DFT results

Q: What does r2SCAN+rVV10 give for the etch step *RuF3 + *F → RuF4(g) (the Ru is an adatom, and takes F from the terrace) on Ru(10-10) whose terrace holds 1.1 F atoms per nm² (periodic surface cell, 0.92 nm² in area) (remark: r2SCAN+rVV10's magnetism here may be an artefact)?
A: The Ru-F distance at the transition state (a bond that the reaction forms) is 2.47 Å, the Ru-F distance at the transition state (a bond that the reaction breaks) is 2.44 Å and the lower bound on the transition state's imaginary frequency is 191 cm-1.